First-principles data

Compound & Space group & System & Theory & Remark & Result \\
\hline
Hf$_{3}$O & R32 & - & TASK & - & DOS within ~0.4 eV of E$_{F}$ 0.378 states/eV per atom \\
Ta3MnO8 & Cm & - & PBEsol & not the ground state & DOS within ~0.4 eV of E$_{F}$ 0.173 states/eV per atom; spin polarisation in the vicinity of the Fermi level -10.76 %; highest spin magnetic moment among all atomic sites 3.977 μ_B \\
FePtNi$_{14}$ & Amm2 & (100)-plane biaxial strain: -0.75% & r2SCAN & - & DOS within ~0.4 eV of E$_{F}$ 1.036 states/eV per atom; spin polarisation in the vicinity of the Fermi level -73.19 %; highest spin magnetic moment among all atomic sites 3.188 μ_B; strain energy E$_{s}$ 1.878 meV/atom; mean in-plane normal stress in the tension-positive convention -3.541 GPa \\
ScBN2 & P-6m2 & - & LDA & - & DOS within ~0.4 eV of E$_{F}$ 0.312 states/eV per atom \\